First-principles data

Pt2W in Cmcm, No. 63, (001) surface plane, t_film = 4.5 Å by HSE03 (remark: doubtful: it includes the strain energy of another functional's geometry) → surface energy 2.1 J/m2
BaAg2Sb2 in P4/nmm, (110) surface, 9.5 Å film by r2SCAN → surface energy 0.6 J/m2
Al2CuRu in Fm-3m, No. 225, (110) surface plane, t_film = 6.3 Å by BEEF-vdW (remark: doubtful: it includes the strain energy of another functional's geometry) → surface energy 1.5 J/m2
Be2N2Sr in I4/mcm, No. 140, (101) surface plane, t_film = 8.9 Å by SG4 → surface energy 1.4 J/m2
InMgScZn in F-43m, No. 216, (110) surface plane, t_film = 12.0 Å by r2SCAN → surface energy 0.9 J/m2
TiV5 in C2/m, (110) surface, 7.3 Å film by PBEsol → surface energy 2.7 J/m2
AlAu3Pd in C2/m, No. 12, (110) surface plane, t_film = 11.4 Å by r2SCAN → surface energy 1.2 J/m2
MgTi5 in P-6m2, (11-20) surface, 7.3 Å film by r2SCAN → surface energy 1.8 J/m2